Within r²SCAN, interstitial O in amorphous In-Zn oxide (In:Zn = 2:1) (charge -1, with O bonded to Zn at 1.97 Å, Zn at 2.05 Å, In at 2.16 Å) (remark: a learned potential made the glass) is found to have a Bader charge of that O of -0.97 e.